Calculated properties

At the r²SCAN level, CsLiHgF6 in P312, #149 shows an a-axis length of 5.418 Å and a cell parameter along the c axis of 6.601 Å.

According to LDA, the (100) facet of CrB-type ScSi in Cmcm, #63 (7.9 Å film) has an electron work function of 4.12 eV.

At the SevenNet-l3i5 (machine-learned potential) level, In3GaAsSb3 in R3m, #160 (remark: without LO-TO splitting) shows an ω_max(Γ) of 193 1/cm.

At the r²SCAN level, the (010) facet of AuSn3Sb in P21/c, #14 (4.5 Å film) shows a nearest-neighbor distance averaged over all atoms of 2.807 Å, a height difference between the highest and lowest nuclei in the film of 3.079 Å and a shortest interatomic contact of 2.719 Å.